Crystal, Symmetry, Method, E_form [eV atom⁻¹]
K2SnH6, Fm-3m, PBEsol, -0.02
AgZn2Al, I-4m2, PET-OMat-S (machine-learned potential), 0.00